formula	symmetry	system	method	remark	result
atomic Cl adsorbed on Al-terminated θ-CuAl2(001) precovered with 9.6 Cl per nm²	-	1.46 nm² cell	rev-vdW-DF2	the surface itself rearranges; an adsorbed state may be short-lived; the layer has a lower arrangement that the search missed; may include a further rebuilding of the surface	shortest bond from adsorbate Cl to surface Al 2.13 Å
tungsten disilicide (WSi<sub>2</sub>)	I4/mmm	random distribution of P on the Si sublattice, mean over directions with stationary atoms, defect-to-lattice-site ratio 12.2:100, or 18% of the silicon positions	LDA + Kubo-Greenwood on PBEsol geometries	not checked against measurements; the extrapolation to zero broadening is over 20% unsure; the host has few or slow carriers, so it may be off severalfold	residual resistivity 26.4 μΩ cm; residual resistivity per defect concentration 2.2 μΩ cm per % of sites
aluminum (100) surface, bare before adsorption, with 9.4 × 10¹⁴ Cl atoms/cm² adsorbed	-	reaction 1/2 Cl2(g) → Cl(surface), surface unit cell of 1.27 nm²	RPBE//r2SCAN+rVV10	r2SCAN+rVV10 missed its lab check; a rebuilt layer, which a real surface needn't reach	mean reaction energy (from zero up to this coverage) -1.94 eV; mean reaction energy (from 6.3 per nm² up to this coverage) -1.88 eV
Al(N(CH<sub>3</sub>)<sub>2</sub>)F<sub>2</sub> adspecies on the (110) surface of Al/Ir-terminated IrAl	-	-	detailed balance with unit sticking on RPBE//rev-vdW-DF2	the same calculation in rev-vdW-DF2 missed its lab check on binding energies	log10 of the desorption rate constant in s⁻¹ (200 °C) 3.7; log10 of the desorption rate constant in s⁻¹ (300 °C) 6.3; log10 of the desorption rate constant in s⁻¹ (400 °C) 8.0